First-principles data

compound  space group  case  method  result
ZrWGe  P-62m, hexagonal  fixed TiWGe cell  DFT (r2SCAN)  DOS near EF (about ±0.2 eV) 0.822 states/eV per atom
LaZnGa3  I-4m2, tetragonal  -  hybrid DFT (HSE06)  DOS near EF (about ±0.2 eV) 0.215 states/eV per atom
SrCaAu2Zn  Imm2, orthorhombic  under uniaxial strain of +2% in the [001] direction, other dimensions fixed  DFT (r2SCAN)  DOS near EF (about ±0.2 eV) 0.427 states/eV per atom; strain energy 2.376 meV per atom; stress along the uniaxial loading direction (positive for tension) 1.499 GPa
ordered Hf0.2Zr0.8  Immm, orthorhombic  +1% (010) biaxial strain  DFT (PBEsol)  DOS near EF (about ±0.2 eV) 0.912 states/eV per atom; strain energy 2.769 meV per atom; half-trace of the in-plane stress tensor (compression negative) 1.942 GPa
ZrW2Si2  P4/mbm, tetragonal  fixed ZrTa2Si2 cell  BEEF-vdW  DOS near EF (about ±0.2 eV) 0.661 states/eV per atom
Hf3Se2  I4/mmm, tetragonal  +0.5% axial strain in the [110] direction  optB88-vdW  DOS near EF (about ±0.2 eV) 0.327 states/eV per atom
PtAg5  P-62m, hexagonal  -  MS2  DOS near EF (about ±0.2 eV) 0.299 states/eV per atom
La2RhCuC  P4/mmm, tetragonal  -  hybrid DFT (HSE06)  DOS near EF (about ±0.2 eV) 0.348 states/eV per atom; isotropic shear modulus μ (Hill approximation) 41.73 GPa; E_Hill 109.1 GPa; single-crystal elastic constant C11 169.5 GPa; single-crystal elastic constant C12 38.95 GPa; single-crystal elastic constant C13 36.29 GPa